DFT results

At the rev-vdW-DF2 level, the reaction CH3CH(CH3)OH* → CH3CH(CH2)OH* + H* on Rh(111) precovered with 1.3 hfac per nm² (1.57 nm² cell, hfac: hexafluoroacetylacetonate) (remark: this method missed its lab check on clean surfaces' barriers) shows a transition-state energy relative to the adsorbed reactant of 0.58 eV. According to rev-vdW-DF2, the reaction MoO2Cl2* → MoO2Cl* + Cl* on Mo(321) precovered with 7.2 CO per nm² (1.11 nm² cell) (remark: this method missed its lab check on clean surfaces' barriers; the layer rearranges into a higher form than its reference, and a lower one may exist; it may split as it lands; the barrier may be too high, as the path starts above the reactants' lowest state; the surface itself rearranges) has a transition-state energy relative to the adsorbed reactant of 0.59 eV. At the optB88-vdW//rev-vdW-DF2 level, CHNH₂* → NH₂* + CH* on Al/Ru-terminated RuAl(110) (remark: the same calculation in rev-vdW-DF2 missed its lab check) shows a transition-state energy relative to the adsorbed reactant of 0.41 eV. According to rev-vdW-DF2, SiH₂I₂* dissociation to SiHI₂* + H* on the (112) face of Si-terminated tetragonal WSi₂ carrying 4.8 CH₃ per nm² (1.24 nm² surface supercell) (remark: this method missed its lab check on clean surfaces' barriers; the surface itself rearranges; the layer rearranges into a higher form than its reference, and a lower one may exist) has a transition-state energy relative to the adsorbed reactant of 1.10 eV, a reverse activation energy relative to the separately adsorbed products of 1.34 eV and a transition-state energy relative to the gas-phase reactant of 0.78 eV. According to rev-vdW-DF2, dissociation of adsorbed CuI into Cu and I on the Al-terminated (001) surface of θ-CuAl₂ at a C₂H₅ precoverage of 6.2 nm⁻² (1.46 nm² surface supercell) (remark: this method missed its lab check on clean surfaces' barriers; the surface itself rearranges; the layer rearranges into a higher form than its reference, and a lower one may exist; the layer has a lower arrangement that the search missed; the barrier may be too high, as the path starts above the reactants' lowest state; the saddle has no imaginary mode on a rigid slab) has a transition-state energy relative to the adsorbed reactant of 0.68 eV. According to RPBE//rev-vdW-DF2, the elementary step cyclo[C(CH₂CH₃)(SiI)CHCHCHCH]* → cyclo[C(CH₂CH₃)(Si)CHCHCHCH]* + I* on the Co/Si-terminated CoSi₂(110) surface has a transition-state energy relative to the adsorbed reactant of 0.40 eV. At the rev-vdW-DF2 level, the reaction Ti(CH3)2Cp2* → Ti(CH3)2(Cp)* + (Cp)* on Si-terminated C54-TiSi2(111) precovered with 8.8 Cl per nm² (1.82 nm² surface supercell) (remark: this method missed its lab check on clean surfaces' barriers; the surface itself rearranges; the layer rearranges into a lower form than its reference; the barrier may be far too high, as the path may not begin at the reactant's lowest pose; counts from the reactant's rearranged layer; the top may be too high, as its layer is in a higher form than the reactant's; may include a further rebuilding of the surface; a lower path may have been missed; only an estimate, as no saddle converged) shows a transition-state energy relative to the adsorbed reactant of 1.97 eV. At the r2SCAN+rVV10//rev-vdW-DF2 level, the surface reaction SiHCl₃_ad → SiCl₃_ad + H_ad on Si-terminated TaSi₂(101̄2) in the presence of 6.5 coadsorbed I per nm² (1.53 nm² surface supercell) (remark: the same calculation in rev-vdW-DF2 missed its lab check on clean surfaces' barriers; the surface itself rearranges; an adsorbed state may be short-lived; the barrier may be too high, as the path starts above the reactants' lowest state; the layer rearranges into a higher form than its reference, and a lower one may exist; the search may have missed a lower arrangement of the layer) shows a transition-state energy relative to the adsorbed reactant of 3.29 eV. According to rev-vdW-DF2, Ru(acac)3* decomposition to Ru(CH₃C(O)CHC(CH₂)O)(acac)2* and H* over Ru(101̄1) (acac: acetylacetonate) (remark: this method missed its lab check; close to its periodic image, so may depend on the cell's size) has a transition-state energy relative to the adsorbed reactant of 0.08 eV. At the optB88-vdW//rev-vdW-DF2 level, the reaction IrCp(CO)2* → IrCp(CO)* + CO* on Ir(211) precovered with 7.7 O per nm² (1.82 nm² surface supercell) (remark: the same calculation in rev-vdW-DF2 missed its lab check on clean surfaces' barriers; an adsorbed state may be short-lived) shows a transition-state energy relative to the adsorbed reactant of 0.11 eV. According to r2SCAN+rVV10//rev-vdW-DF2, scission of surface-bound CC(O)O into surface-bound CO₂ and a carbon adatom on Pt(111) (remark: the same calculation in rev-vdW-DF2 missed its lab check) has a transition-state energy relative to the adsorbed reactant of 0.58 eV. At the optB88-vdW//rev-vdW-DF2 level, the reaction Si2Cl6* → 2 SiCl3* on Si-terminated IrSi(011) (axes b < a < c) precovered with 7.6 Si per nm² (1.57 nm² surface supercell) (remark: the same calculation in rev-vdW-DF2 missed its lab check on clean surfaces' barriers; only an estimate, as no saddle converged) shows a transition-state energy relative to the adsorbed reactant of 0.94 eV and a transition-state energy relative to the gas-phase reactant of 0.21 eV.